DFT results

Within r²SCAN, a sheet of PdNb2O3S3 in Cm (2 layers) (remark: doubtful) is found to have a workfunction of 5.50 eV.

Within HSE06@PBE, a sheet of HfPtS4 in C2/m (1 layer) is found to have a computed electronic band gap of 1.61 eV.